calcium peroxide (Immm) / r²SCAN (remark: without LO-TO splitting) / maximum zone-center phonon frequency (no LO-TO splitting): 902 cm^-1
Rb₂CdO₂ (Ibam) / BEEF-vdW (remark: without LO-TO splitting) / maximum zone-center phonon frequency (no LO-TO splitting): 384 cm^-1